{"compound": "zinc silicon phosphide (ZnSiP2)", "space_group": "#25", "method": "DFT-PBE", "total energy with respect to the I-42d-ordered phase [meV/atom]": 48.35}
{"compound": "CuAu-type silver indium sulfide", "method": "SevenNet-l3i5 (machine-learned potential)", "total energy with respect to the I-42d-ordered phase [meV/atom]": 9.130}
{"compound": "silver gallium sulfide (AgGaS2)", "space_group": "#115", "method": "PET-OMAD-S (machine-learned potential)", "total energy with respect to the I-42d-ordered phase [meV/atom]": 29.07}